formula  symmetry  case  functional  remark  result  measured
rhombohedral ordered Ga0.4Al0.6P0.4Sb0.6  No. 160  -  DFT-LDA  -  calculated minimum direct energy gap 0.249 eV  -
orthorhombic Rb2Li2ZrTe4  No. 21  -  DFT-LDA  -  formation enthalpy -1.1 eV atom⁻¹  -
orthorhombic YSc6AlN8  No. 65  -  PET-MAD-S 1.6 (machine-learned potential)  without LO-TO splitting  highest optical phonon frequency at Γ 657 cm^-1  -
orthorhombic RhPtZnGa  No. 47  -  r2SCAN meta-GGA  -  electronic density of states near the Fermi level (within about 0.2 eV) 0.232 states/eV per atom; isotropically averaged Drude plasma energy 5.018 eV; ⟨ρλ⟩ (orientational average) 16.78 10⁻¹⁶ Ω m²  -
rhombohedral RbLi2PBr6  No. 148  -  GGA-PBEsol  -  formation enthalpy -1.2 eV atom⁻¹  -
triclinic CuHg2GaSe2S2  No. 1  -  HSE06 hybrid DFT  doubtful: it includes the strain energy of another functional's geometry  mixing enthalpy with respect to I-4 CuHg2GaSe4 and I-4 CuHg2GaS4 3.063 meV atom⁻¹  -
rhombohedral YLuAl2O6  No. 148  -  GGA-PBEsol  -  directional harmonic mean hole mass ⟨1/m_h*⟩⁻¹ 1.232 m₀; arithmetic mean of the Voigt and Reuss shear moduli 83.21 GPa; polycrystalline Young's modulus (Hill) 212.3 GPa; C11 315.7 GPa; C12 116.9 GPa  -
NiMoO3  R-3  -2% biaxial strain in the (0001) plane  HSE06 hybrid DFT  doubtful: the run may have ended in a false, metastable or unconverged electronic or spin state  electronic density of states near the Fermi level (within about 0.2 eV) 0.197 states/eV per atom; spin polarisation in the vicinity of the Fermi level 99.22 %; maximum spin magnetic moment on a single atom 1.640 μB  -
wurtzite ZnS  No. 186  [0001]–[11-20] shear strain: +4.5%  DD-r2SCANH  -  calculated minimum direct energy gap 3.825 eV  unstrained ZnS (2H, P63mc): band gap = 3.91 eV (2 K, gap at Gamma)
orthorhombic ordered PtSe0.5S0.5  No. 69  [100] axis strained uniaxially by -0.75%  PET-OMAD-S (machine-learned potential)  -  average volume per atom 20 Å³ per atom  -
cubic CsVN2  No. 227  -  PET-OMat-S (machine-learned potential)  without LO-TO splitting  highest optical phonon frequency at Γ 990 cm^-1  -
LaHf2Hg3In6  C2/m  -  MACE-MPA-0 (machine-learned potential)  without LO-TO splitting  highest optical phonon frequency at Γ 171 cm^-1  -